HSE06 hybrid DFT predicts that the V_C–Si_C center in C (carbon) (space group Fd-3m) (charge 0, spin 1, about D3d symmetry, nucleus: C with 3 C at 1.52 to 1.54 Å and 1 Si at 1.99 Å, with the most spin, mean of 6 alike) has a ¹³C isotropic hyperfine parameter a_iso of 39.0 MHz, a b(¹³C) (where A∥ = a + 2b) of 12.2 MHz, an atomic spin population (Voronoi partitioning) of 0.211 electrons, an atomic s spin population ρs (PAW sphere) of 0.015 electrons and a p-projected spin magnetization within the atom's PAW sphere of 0.134 electrons.